DFT results

| formula | space group | system | theory | remark | result | observed |
|---|---|---|---|---|---|---|
| CuAlSe₂ | C2, No. 5 | - | PET-MAD-S 1.6+D3(BJ) (machine-learned potential) | - | K0 32 GPa | CuAlSe2 (chalcopyrite, I-42d): bulk modulus = 84 GPa |
| Ti₄Mn₄Co₄Sn₃Ge | P4̄3m, No. 215 | - | MACE-MPA-0 (machine-learned potential) | - | K0 144 GPa | - |
| NbW2AlN4 | Pm | neutral N vacancy (site 1 of 4), 32-atom cell | rev-vdW-DF2 | doubtful: the average over energy may be far from the value at the Fermi level itself, and can even change the other way | near-Fermi-level density of states (DOS, window half-width ≈ 0.4 eV) 0.415 states/eV per atom | - |
| MgLa₂Pt₃Sn₄ | P4̄m2, No. 115 | neutral platinum vacancy (4-fold site), 30-site supercell | GGA-PBEsol | - | near-Fermi-level density of states (DOS, window half-width ≈ 0.4 eV) 0.420 states/eV per atom | - |